| Crystal | System | Method | Remark | Thermochemical threshold energy at 0 K [eV] |
|---|---|---|---|---|
| gas-phase dissociative ionization e⁻ + Si(NHMe) → Si⁺ + NHMe + 2 e⁻ | - | B2GP-PLYP-D3(BJ)//ωB97X-D3(BJ) | not checked against measurements | 12.15 |
| polar dissociation of an isolated ZrOBr2 molecule to ZrOBr⁺ and Br⁻ by electron impact | - | CCSD(T)//ωB97X-D3(BJ) | not checked against measurements | 8.29 |
| electron-induced cleavage of a free TaCl3(NH2) molecule into neutral TaCl3, the NH2⁺ fragment ion and 2 outgoing electrons | - | B2GP-PLYP-D3(BJ)//ωB97X-D3(BJ) | not checked against measurements; a ground state's spin is unsure | 15.19 |
| the gas-phase ion-pair formation e⁻ + GeCl3(NC4H8) → GeCl2(NC4H8)⁺ + Cl⁻ + e⁻ | ligand: pyrrolidino | r2SCAN-D4//ωB97X-D3(BJ) | not checked against measurements | 7.38 |
| gas-phase dissociative ionization e⁻ + TiCl2(NEt2) → TiCl(NEt2) + Cl⁺ + 2 e⁻ | - | r2SCAN-D4//ωB97X-D3(BJ) | not checked against measurements | 17.94 |
| the gas-phase dissociative electron attachment e⁻ + SiH3(OPh) → SiH3 + OPh⁻ | - | B2GP-PLYP-D3(BJ)//ωB97X-D3(BJ) | not checked against measurements | 1.71 |
| process e⁻ + SnCl(NH2)3 → SnCl(NH2)2 + NH2⁻ (dissociative attachment, gas phase) | - | ωB97M-V//ωB97X-D3(BJ) | not checked against measurements | 2.43 |
| Br-atom loss on electron ionization of gaseous AsBr3 (products: AsBr2⁺ + Br + 2 e⁻) | - | B2GP-PLYP-D3(BJ)//ωB97X-D3(BJ) | not checked against measurements | 10.87 |
| SiF + I⁺ + 2e⁻ channel in the electron ionization of gas-phase SiFI | - | ωB97M-V//ωB97X-D3(BJ) | not checked against measurements | 13.40 |
| gas-phase dissociative ionization e⁻ + FeCp(SiH3)(CO)2 → FeCp(SiH3)(CO) + CO⁺ + 2 e⁻ | - | PBE0-D3(BJ)//ωB97X-D3(BJ) | not checked against measurements; the double hybrid and the other functionals disagree | 15.82 |
| SnClBr2 + Br⁺ + 2e⁻ channel in the electron ionization of gas-phase SnClBr3 | - | ωB97M-V//ωB97X-D3(BJ) | not checked against measurements | 14.61 |
| dissociative electron capture by gaseous CHClBrI to give CHBrI + Cl⁻ | - | B2GP-PLYP-D3(BJ)//ωB97X-D3(BJ) | not checked against measurements | -0.42 |